Simulation summary

r²SCAN+U gives Sr₂CoTeO₆ (P2₁/c, No. 14) a Sr-projected mean phonon frequency of 133 1/cm, a Co-projected mean phonon frequency of 203 1/cm, a Te-projected mean phonon frequency of 266 1/cm and an O-projected mean phonon frequency of 409 1/cm.
DFT (r2SCAN) gives LiNdGeO4 (Pbcn) (remark: without LO-TO splitting) a maximum zone-center phonon frequency (no LO-TO splitting) of 770 1/cm.